Computed values

According to DD-r2SCAN, a monovacancy next to interstitial fluorine in diamond-cubic germanium (spin-polarized, total moment 1 μB at charge state 0 and 2 μB at charge state -1) (remark: the spin is unsure; such values missed their lab check) has an emission width at 0 K (electron capture at charge 0) of 0.07 eV and an emission width at 0 K (hole capture at charge -1) of 0.05 eV. At the RPBE on rescaled r2SCAN geometries level, F trapped at a vacancy of Si in TiSi2 in Fddd (F next to 2 Ti and 1 Si) (remark: not checked against measurements) shows a binding energy of interstitial F to the vacancy (positive if they attract, without zero-point energy) of 2.93 eV and a binding energy of interstitial F to the vacancy (positive if they attract, with zero-point energy from r2SCAN) of 2.94 eV.